Computed values

Co₃VSi₄ (No. 146) was studied in r2SCAN, where its density of states within about 0.2 eV of the Fermi level equals 0.880 states/eV per atom.
Ni₂NbSi₃ (No. 115) was studied in HSE06, where its theoretical band gap equals 0.00 eV.
Within PBEsol, B8 BaO (biaxial ε∥ = -1%, (101̄0) plane) is found to have an energy relative to the unstrained cell of 1.846 meV/atom and a mean in-plane stress, positive in tension of -1.360 GPa.
Within PBEsol, Sr₃As₂ (No. 164) (fixed Ca₃As₂ cell) is found to have a mean distance to the nearest neighbour of 2.953 Å and a mean distance from the Sr site to its first shell of neighbours of 3.186 Å.
VZrTa₂N₄ (No. 99) was studied in HSE06 (remark: not the ground state; doubtful: it includes the strain energy of another functional's geometry), where its energy of formation equals -1.16 eV/atom.
Within SevenNet-l3i5 (machine-learned potential), TaNiPtZn (F222) (remark: doubtful: it relaxed to a cell whose proportions differ from the given one's by over 8%) is found to have a highest zone-centre vibration of the computed cell of 213.5 cm⁻¹.
Ag₂KCsO₄ (No. 5) (biaxial ε∥ = -1%, (001) plane) was studied in r2SCAN, where its lattice constant a equals 6.902 Å, its lattice constant b equals 9.393 Å, its lattice constant c equals 5.825 Å, its density equals 4.178 g/cm³, its mean distance to the nearest neighbour equals 2.207 Å and its shortest distance from Ag to its first shell of neighbours equals 1.993 Å.
HgMg₂P₂ (No. 156) was studied in TASK, where its hole mass (harmonic mean over directions) equals 0.690 m_e.
Within r2SCAN, BiRa₄P₃H₄ (No. 160) is found to have a hole mass (harmonic mean over directions) of 0.291 m_e.
K2NiF4-type MnRb₂F₄ was studied in r2SCAN+rVV10, where its largest spin moment on one atom equals 4.403 μB.
Bi₃Mg₄K₂Cs₂Sb (No. 107) was studied in PBEsol (remark: without LO-TO splitting), where its top optical phonon equals 253 cm-1.
AlLuSc₂O₆ (No. 148) was studied in r2SCAN, where its theoretical band gap equals 4.89 eV.
RbNaSeO₄ (No. 82) was studied in PBEsol, where its volume equals 21.8 Å³/atom.
Within rev-vdW-DF2, Al₂Ag₃La (No. 191) is found to have a theoretical band gap of 0.00 eV.
BiRbSTe (No. 160) was studied in PET-OMAD-S (machine-learned potential), where its elastic constant C44 equals 20.46 GPa, its Poisson's ratio (Hill average) equals 0.260, its longitudinal speed of sound in a polycrystal equals 3.072 km/s, its transverse speed of sound in a polycrystal equals 1.749 km/s and its elastic Debye temperature equals 181.0 K.
Si2CN4 (Aea2) was studied in optB88-vdW, where its volume equals 13.2 Å³/atom.